Task: estimate the revPBE+D3 result for dicopper telluride [Imm2] (remark: doubtful: it includes the strain energy of another functional's geometry).
Answer: relative energy E_rel (reference: Fm-3m structure) -55.96 meV atom⁻¹

Task: estimate the MACE-MPA-0 (machine-learned potential) result for fluorite-type Al2Cu [Fm-3m] (started as I4/mmm).
Answer: relative energy E_rel (reference: Fm-3m structure) 0.00 meV atom⁻¹

Q: What does DFT-LDA give for disodium sulfide [P6_3/mmc]?
A: The relative energy E_rel (reference: Fm-3m structure) is 83.28 meV atom⁻¹.

Q: What does MACE-MPA-0 (machine-learned potential) give for simple cubic barium bismuth oxide (relaxed from the R32 structure)?
A: The relative energy E_rel (reference: Fm-3m structure) is 0.00 meV atom⁻¹.

Task: estimate the DFT (PBEsol) result for tetragonal potassium hexabromostannate(IV) (remark: doubtful: it includes the strain energy of another functional's geometry).
Answer: relative energy E_rel (reference: Fm-3m structure) -9.55 meV atom⁻¹

Q: What does GFN1-xTB (tight binding) give for zirconium disulphide [P6_3/mmc] (remark: doubtful: it relaxed to a cell whose proportions differ from the given one's by over 8%)?
A: The relative energy E_rel (reference: Fm-3m structure) is 196.5 meV atom⁻¹.

Q: What does DFT (PBEsol) give for monoclinic potassium chlorostannate?
A: The relative energy E_rel (reference: Fm-3m structure) is -9.32 meV atom⁻¹.

Q: What does DFT (PBE) give for Ba2BiSbO6 [R-3]?
A: The relative energy E_rel (reference: Fm-3m structure) is -13.16 meV atom⁻¹.